[HSE06 ΔSCF on r2SCAN+rVV10 geometries] pristine (-111) facet of m-HfO2, Cl atom (in Cl4Si2; bonded to Si, and to Hf of the surface; one of 2 alike) of reacted Si2Cl6 (split into Cl4Si2 (on Hf and O) and 2 × Cl (on Hf)), coverage 0.76 × 10¹⁴ cm⁻² (remark: not checked against measurements; other products may be lower): E_B(Cl 2p3/2) − E_B(Cl 2p3/2, Cl bonded to Si in Si2Cl6 gas) = -0.66 eV
[r2SCAN ΔSCF on r2SCAN+rVV10 geometries] bare Rh(111), Cl atom (bonded to Hf) of intact adsorbed HfCl4, coverage 1.01 per nm² (remark: not checked against measurements): Cl 2p3/2 core-electron binding energy shift (ΔCEBE) relative to Cl bound to Hf in an isolated HfCl4 molecule once the adsorbate-free substrate's work function is added = -2.88 eV, initial-state contribution to the Cl 2p3/2 core-level shift relative to Cl bonded to Hf in gas-phase HfCl4, with the work function of the adsorbate-free surface added = -0.91 eV, Cl 2p3/2 core-level shift minus its initial-state part, both relative to Cl bonded to Hf in gas-phase HfCl4 and with the adsorbate-free surface work function added = -1.97 eV
[r2SCAN ΔSCF on r2SCAN+rVV10 geometries] bare Cu(111), Cl atom (bonded to 3 Cu of the surface; one of 2 alike) of reacted InCl3 (split into ClIn (on Cu) and 2 × Cl (on Cu)), coverage 1.14 per nm² (remark: not checked against measurements; other products may be lower): Cl 2p3/2 core-electron binding energy shift (ΔCEBE) relative to Cl bound to In in an isolated InCl3 molecule once the adsorbate-free substrate's work function is added = -2.82 eV, initial-state contribution to the Cl 2p3/2 core-level shift relative to Cl bonded to In in gas-phase InCl3, with the work function of the adsorbate-free surface added = 0.07 eV, Cl 2p3/2 core-level shift minus its initial-state part, both relative to Cl bonded to In in gas-phase InCl3 and with the adsorbate-free surface work function added = -2.89 eV
[PBEsol ΔSCF on r2SCAN+rVV10 geometries] pristine (001) facet of C54-type TiSi2, Cl atom (bonded to Hf, and to Ti of the surface; one of 3 alike) of intact adsorbed HfCl4, coverage 0.64 × 10¹⁴ cm⁻² (remark: not checked against measurements; the thin slab distorts; the surface is metastable, as it has a lower form; partly dissociated, with a bond stretched by over 18%): Cl 2p3/2 core-electron binding energy shift (ΔCEBE) relative to Cl bound to Hf in an isolated HfCl4 molecule once the adsorbate-free substrate's work function is added = -3.17 eV
[r2SCAN ΔSCF on r2SCAN+rVV10 geometries] bare Co(0001), Cl atom (in Cl2Si; bonded to Si) of reacted SiHCl3 (split into Cl2Si (on Co), H (on Co) and Cl (on Co)), coverage 1.19 per nm² (remark: not checked against measurements; other products may be lower): Cl 2p3/2 core-electron binding energy shift (ΔCEBE) relative to Cl bound to Si in an isolated SiHCl3 molecule once the adsorbate-free substrate's work function is added = -2.66 eV, initial-state contribution to the Cl 2p3/2 core-level shift relative to Cl bonded to Si in gas-phase SiHCl3, with the work function of the adsorbate-free surface added = -0.09 eV, Cl 2p3/2 core-level shift minus its initial-state part, both relative to Cl bonded to Si in gas-phase SiHCl3 and with the adsorbate-free surface work function added = -2.57 eV
[r2SCAN ΔSCF on r2SCAN+rVV10 geometries] Mo(110), with half a layer of O in threefold hollows (2×1), Cl atom (bonded to Mo; one of 2 alike) of intact adsorbed MoO2Cl2, coverage 0.89 per nm² (remark: not checked against measurements; partly dissociated, with a bond stretched by over 18%): Cl 2p3/2 core-electron binding energy shift (ΔCEBE) relative to Cl bound to Mo in an isolated MoO2Cl2 molecule once the adsorbate-free substrate's work function is added = -3.54 eV, initial-state contribution to the Cl 2p3/2 core-level shift relative to Cl bonded to Mo in gas-phase MoO2Cl2, with the work function of the adsorbate-free surface added = -1.07 eV, Cl 2p3/2 core-level shift minus its initial-state part, both relative to Cl bonded to Mo in gas-phase MoO2Cl2 and with the adsorbate-free surface work function added = -2.47 eV
[HSE06 ΔSCF on r2SCAN+rVV10 geometries] bare (100)-oriented germanium surface with asymmetric dimers in a primitive (2×2) pattern, Cl atom (bonded to Ge of the surface; one of 2 alike) of reacted Cl2 (split into 2 × Cl (on Ge)), coverage 0.78 × 10¹⁴ cm⁻² (remark: not checked against measurements; other products may be lower): Cl 2p3/2 binding energy shift relative to Cl bonded to Cl in gas-phase Cl2 = -4.87 eV
[HSE06 ΔSCF on r2SCAN+rVV10 geometries] Si(110), with one H on each top Si atom, Cl atom (in ClMoO2; bonded to Mo) of the adsorbed product of the step Si-H* + MoO2Cl2 → Si-MoO2Cl* + HCl, coverage 0.80 per nm² (remark: not checked against measurements; the product may have lower forms; less sure, as electrons probably drifted into a level that the hole pulls down): E_B(Cl 2p3/2) − E_B(Cl 2p3/2, Cl bonded to Mo in MoO2Cl2 gas) = -2.56 eV
[HSE06 ΔSCF on r2SCAN+rVV10 geometries] pristine am-Al2O3 surface, Cl atom (bonded to Al of the surface) of reacted HfCl4 (split into Cl3Hf (on Al and O) and Cl (on Al)), coverage 0.90 × 10¹⁴ cm⁻² (remark: not checked against measurements; one small patch, and a learned potential made the glass; other products may be lower): E_B(Cl 2p3/2) − E_B(Cl 2p3/2, Cl bonded to Hf in HfCl4 gas) = -1.91 eV
[RPBE ΔSCF on r2SCAN+rVV10 geometries] bare NiSi(010), in the setting Pnma, whose b is the shortest axis, Cl atom (bonded to Ta, and to Si of the surface) of intact adsorbed TaCl5, coverage 0.89 per nm² (remark: not checked against measurements; the thin slab distorts; the surface is metastable, as it has a lower form; at best metastable, as a reacted form is lower): Cl 2p3/2 binding energy shift relative to Cl bonded to Ta in gas-phase TaCl5 (2.32 Å from its heavy neighbor), with the adsorbate-free surface's work function added = -1.53 eV
[PBEsol ΔSCF on r2SCAN+rVV10 geometries] amorphous SiO2 with 4.1 OH per nm², Cl atom (in Cl3Si2; bonded to Si; one of 3 alike) of the adsorbed product of the step O-H* + (O)2Si(SiCl3)Cl* → (O)3Si(SiCl3)* + HCl (earlier: Si2Cl6 binds at O-H and loses Cl as HCl, then the grafted group loses Cl as HCl to another O-H; SiCl3 = trichlorosilyl), coverage 0.69 per nm² (remark: not checked against measurements; one small patch, and a learned potential made the glass; the surface is metastable, as it has a lower form; the product may have lower forms): E_B(Cl 2p3/2) − E_B(Cl 2p3/2, Cl bonded to Si in Si2Cl6 gas) = -0.60 eV
[PBEsol ΔSCF on r2SCAN+rVV10 geometries] Ru(0001), with a full layer of H in fcc hollows, Cl atom (bonded to 3 Ru of the surface) of reacted Cl2 (split into 2 × Cl (on Ru)), coverage 0.99 per nm² (remark: not checked against measurements; other products may be lower): Cl 2p3/2 BE shift vs. Cl bound to Cl in Cl2(g), with the adsorbate-free surface's work function added = -4.11 eV
[r2SCAN ΔSCF on r2SCAN+rVV10 geometries] bare, unpassivated (110) RuAl, Cl atom (bonded to Al and 2 Ru of the surface; one of 3 alike) of reacted Si2Cl6 (split into Cl3Si2 (on Ru) and 3 × Cl (on Al and Ru)), coverage 1.00 × 10¹⁴ cm⁻² (remark: not checked against measurements; other products may be lower): Cl 2p3/2 core-electron binding energy shift (ΔCEBE) relative to Cl bound to Si in an isolated Si2Cl6 molecule once the adsorbate-free substrate's work function is added = -2.72 eV, initial-state contribution to the Cl 2p3/2 core-level shift relative to Cl bonded to Si in gas-phase Si2Cl6, with the work function of the adsorbate-free surface added = 0.32 eV, Cl 2p3/2 core-level shift minus its initial-state part, both relative to Cl bonded to Si in gas-phase Si2Cl6 and with the adsorbate-free surface work function added = -3.04 eV
[PBEsol ΔSCF on r2SCAN+rVV10 geometries] β-Si3N4(0001) (6.0 NH2/nm², 6.0 NH/nm²), Cl atom (in Cl3Zr; bonded to Zr) of the adsorbed product of the step N-H* + ZrCl4 → N-ZrCl3* + HCl, coverage 0.67 × 10¹⁴ cm⁻² (remark: not checked against measurements; the product may have lower forms): E_B(Cl 2p3/2) − E_B(Cl 2p3/2, Cl bonded to Zr in ZrCl4 gas) = -3.93 eV
[r2SCAN ΔSCF on r2SCAN+rVV10 geometries] bare, unpassivated (100) TiN, Cl atom (bonded to Si, and to Ti of the surface; Cl-Si 2.24 Å, Cl-surface Ti 2.62 Å; one of 2 alike) of intact adsorbed Si2Cl6, coverage 0.86 × 10¹⁴ cm⁻² (remark: not checked against measurements; partly dissociated, with a bond stretched by over 18%): Cl 2p3/2 core-electron binding energy shift (ΔCEBE) relative to Cl bound to Si in an isolated Si2Cl6 molecule once the adsorbate-free substrate's work function is added = -4.32 eV, initial-state contribution to the Cl 2p3/2 core-level shift relative to Cl bonded to Si in gas-phase Si2Cl6, with the work function of the adsorbate-free surface added = -1.93 eV, Cl 2p3/2 core-level shift minus its initial-state part, both relative to Cl bonded to Si in gas-phase Si2Cl6 and with the adsorbate-free surface work function added = -2.39 eV
[r2SCAN ΔSCF on r2SCAN+rVV10 geometries] a-InGaZnO4 functionalized with OH at 6.9 groups/nm², Cl atom (bonded to Si; one of 2 alike) of intact adsorbed Si2Cl6, coverage 0.86 × 10¹⁴ cm⁻² (remark: not checked against measurements; one small patch, and a learned potential made the glass; the surface is metastable, as it has a lower form; at best metastable, as a reacted form is lower; a bond of the surface opens): E_B(Cl 2p3/2) − E_B(Cl 2p3/2, Cl bonded to Si in Si2Cl6 gas) = -1.94 eV, Cl 2p3/2 CLS in the initial-state approximation, relative to Cl bonded to Si in isolated Si2Cl6 molecules = -0.92 eV, final-state component ΔE_final of the Cl 2p3/2 shift from Cl bonded to Si in Si2Cl6 gas = -1.02 eV
[PBEsol ΔSCF on r2SCAN+rVV10 geometries] clean Al(111), Cl atom (bonded to Al of the surface) of reacted SiH2Cl2 (split into ClH2Si (on Al) and Cl (on Al)), coverage 0.91 × 10¹⁴ cm⁻² (remark: not checked against measurements; other products may be lower): Cl 2p3/2 core-electron binding energy shift (ΔCEBE) relative to Cl bound to Si in an isolated SiH2Cl2 molecule once the adsorbate-free substrate's work function is added = -4.00 eV
[HSE06 ΔSCF on r2SCAN+rVV10 geometries] AlN(0001) slab with a mixed top termination of 75% Al–NH2 and 25% Al–NH3, Cl atom (bonded to Al of the surface; accepting 4 H bonds from N) of reacted SiCl4 (split into Cl3H2NSi (with NH2 from the slab, with no bond to the surface) and Cl (on Al)), coverage 1.00 × 10¹⁴ cm⁻² (remark: not checked against measurements; the slab has an unscreened polarization field; other products may be lower): E_B(Cl 2p3/2) − E_B(Cl 2p3/2, Cl bonded to Si in SiCl4 gas) = -3.81 eV
[r2SCAN ΔSCF on r2SCAN+rVV10 geometries] (2×2)-O_fcc/Ir(111) at θ_O = 0.25, Cl atom (in CH3Cl2Si; bonded to Si) of reacted SiMeCl3 (split into CH3Cl2Si (on Ir and O) and Cl (on Ir)), coverage 0.98 × 10¹⁴ cm⁻² (remark: not checked against measurements; other products may be lower): core-level Cl 2p3/2 binding-energy shift (relative to Cl bonded to Si in gaseous SiMeCl3, after adding the adsorbate-free surface's work function) = -1.25 eV, initial-state part of the Cl 2p3/2 shift (relative to Cl bonded to Si in gaseous SiMeCl3, after adding the adsorbate-free surface's work function) = 0.30 eV, final-state (screening) part of the Cl 2p3/2 shift (relative to Cl bonded to Si in gaseous SiMeCl3, after adding the adsorbate-free surface's work function) = -1.55 eV